With PBEsol, we obtain for Cd3Zn2S3Te2 in I-4m2 a lowest q = 0 optical phonon frequency ν_opt (minus sign if imaginary) of 35.90 cm-1.
With PBEsol, we obtain for CrSnO4 in I-4m2 a lowest q = 0 optical phonon frequency ν_opt (minus sign if imaginary) of 50.53 cm-1.
Calculations on FeZn₂ in I4₁/amd, tetragonal with r2SCAN yield a lowest q = 0 optical phonon frequency ν_opt (minus sign if imaginary) of 93.83 cm-1.
Calculations on Ta₂Nb₂CN in P3m1, trigonal with PET-MAD-S 1.6 (machine-learned potential) yield a lowest q = 0 optical phonon frequency ν_opt (minus sign if imaginary) of 46.82 cm-1.